First-principles data

With r2SCAN+rVV10, we obtain for the reaction O-H* + HfCl4 → O-HfCl3* + HCl on dried amorphous SiO2 with 1.4 × 10¹⁴ free OH/cm² and strained, exposed surface Si (1.45 nm² periodic slab model) (remark: one patch of a glass that a learned potential made; the slab has a lower form) a dTS(H–Cl) of the bond formed in the reaction of 1.43 angstrom, a dTS(Hf–O) of the bond formed in the reaction of 2.04 angstrom, an O–H separation at the saddle point for the bond that breaks of 1.39 angstrom and a minimum possible magnitude of the transition state's imaginary frequency of 390 cm⁻¹.
Calculations on the reaction Cl* + H* → HCl(g) (recombinative desorption; both atoms leave one Ge atom) with both atoms from the first of two neighbouring top atoms that aren't dimerised (GeH-Cl and GeH-H) on otherwise H-covered Si(001)-2×1, with its top three layers of Ge (2.36 nm² cell) with r2SCAN+rVV10 yield a d(H–Cl) at the TS (bond formed) of 1.59 angstrom, a R(Ge-H) in the transition-state geometry, bond broken of 1.69 angstrom, a R(Ge-Cl) in the transition-state geometry, bond broken of 2.68 angstrom and a lower bound on the imaginary mode frequency at the first-order saddle point of 704 cm⁻¹.
With r2SCAN+rVV10, we obtain for the reaction H(g) + Cl* → HCl(g) (abstraction by a radical) at a surface Si atom on Cl-passivated Si(001)-(2×1) with −3.0% biaxial in-plane strain (2.22 nm² simulation cell) a d(H–Cl) at the TS (bond formed) of 1.68 angstrom, a R(Si-Cl) in the transition-state geometry, bond broken of 2.20 angstrom and a lower bound on the imaginary mode frequency at the first-order saddle point of 688 cm⁻¹.
With r2SCAN+rVV10, we obtain for the reaction O-H* + HfCl4 → O-HfCl3* + HCl (first ligand exchange) on hydroxylated monoclinic ZrO2(-111), with 2.3 terminal OH, 2.3 bridging OH and 2.3 H2O per nm² (computational cell spanning 1.33 nm^2) a TS bond length of the new H-Cl bond of 1.36 angstrom, a TS bond length of the new Hf-O bond of 2.15 angstrom, a saddle-point distance R(O···H) of the bond broken in the reaction of 1.59 angstrom and a saddle-point distance R(Hf···Cl) of the bond broken in the reaction of 2.82 angstrom.
With r2SCAN+rVV10, we obtain for the reaction O-H* + SiCl4 → O-SiCl3* + HCl (first ligand exchange) on amorphous InGaZnO4 with a surface OH density of 6.9 nm⁻² (computational cell spanning 1.16 nm^2) (remark: one patch of a glass that a learned potential made) a TS bond length of the new H-Cl bond of 1.91 angstrom, a TS bond length of the new Si-O bond of 1.69 angstrom, a saddle-point distance R(O···H) of the bond broken in the reaction of 1.02 angstrom and a saddle-point distance R(Si···Cl) of the bond broken in the reaction of 2.66 angstrom.
Calculations on the reaction O-H* + MoCl5 → O-MoCl4* + HCl on a-WO3 surface (4.1 OH nm⁻²) representing the native oxide of tungsten (1.46 nm² periodic slab model) with r2SCAN+rVV10 (remark: one patch of a glass that a learned potential made) yield a dTS(H–Cl) of the bond formed in the reaction of 1.30 angstrom, a dTS(Mo–O) of the bond formed in the reaction of 1.98 angstrom, an O–H separation at the saddle point for the bond that breaks of 2.55 angstrom, a Mo–Cl separation at the saddle point for the bond that breaks of 3.50 angstrom, a minimum possible magnitude of the transition state's imaginary frequency of 33 cm⁻¹ and a zero-point energy difference between the transition state and the separated reactants of -0.05 eV.
Calculations on the reaction Si-H* + HfCl4 → Si-HfCl3* + HCl (ligand exchange on a hydrogen-ended surface) on 4H-SiC(0001), with one H on each top Si atom (0.98 nm² simulation cell) with r2SCAN+rVV10 (remark: on the hexagonally stacked one of this polytype's two terraces) yield a d(H–Cl) at the TS (bond formed) of 1.35 angstrom, a d(Hf–Si) at the TS (bond formed) of 3.11 angstrom, a R(Si-H) in the transition-state geometry, bond broken of 2.33 angstrom, a R(Hf-Cl) in the transition-state geometry, bond broken of 3.06 angstrom and a lower bound on the imaginary mode frequency at the first-order saddle point of 78 cm⁻¹.
Calculations on the reaction O-H* + ZrCl4 → O-ZrCl3* + HCl (first ligand exchange) on hydroxylated β-Ga2O3(010), with 5.8 terminal OH and 5.8 bridging OH per nm² (1.37 nm² cell) with r2SCAN+rVV10 (remark: other bonds change too) yield a d(H–Cl) at the TS (bond formed) of 1.36 angstrom, a d(Zr–O) at the TS (bond formed) of 1.98 angstrom, a R(O-H) in the transition-state geometry, bond broken of 1.51 angstrom, a R(Zr-Cl) in the transition-state geometry, bond broken of 3.12 angstrom and a lower bound on the imaginary mode frequency at the first-order saddle point of 85 cm⁻¹.
With r2SCAN+rVV10, we obtain for the reaction N-H* + HfCl4 → N-HfCl3* + HCl (first ligand exchange) on TiN(111), with a full layer of NH in the places of the next N (0.93 nm² cell) a d(H–Cl) at the TS (bond formed) of 1.49 angstrom, a d(Hf–N) at the TS (bond formed) of 2.20 angstrom, a R(N-H) in the transition-state geometry, bond broken of 1.45 angstrom, a R(Hf-Cl) in the transition-state geometry, bond broken of 3.41 angstrom and a lower bound on the imaginary mode frequency at the first-order saddle point of 622 cm⁻¹.